First-principles data

Compound & Space group & System & Method & Remark & Specific surface energy [J m⁻²] \\
\hline
Ir$_{7}$Rh$_{3}$(1 1 0) & #12 & d$_{slab}$ = 11.0 Å & DFT (r2SCAN) & - & 3.09 \\
NaICl$_{2}$(11$\bar{2}$0) & #194 & d$_{slab}$ = 10.9 Å & optB86b-vdW & doubtful: it includes the strain energy of another functional's geometry & 0.20 \\
ordered Cd$_{0.6}$Zn$_{0.4}$S(1 0 0) & #44 & d$_{slab}$ = 7.9 Å & Stillinger-Weber (force field) & - & 1.01 \\
ordered In$_{0.4}$Al$_{0.6}$P(1 0 0) & #5 & d$_{slab}$ = 8.9 Å & DFT (PBEsol) & - & 1.08 \\